BeF2 (space group Fm-3m, No. 225) / TPSS (remark: doubtful: it includes the strain energy of another functional's geometry) / total energy with respect to the P3121 structure 876.9 meV atom⁻¹